Simulation summary

r2SCAN+rVV10 gives a sodium atom occupying a gallium lattice site in ordered Ga0.5Al0.5Sb (#115) (an ordered alloy) (remark: the spin is unsure) an unpaired electron number in the q = -1 state of 1, an unpaired electron number in the q = -2 state of 0.0 and a local magnetic moment on the Na atom in charge state -1, within its PAW sphere of 0.01 Bohr magnetons.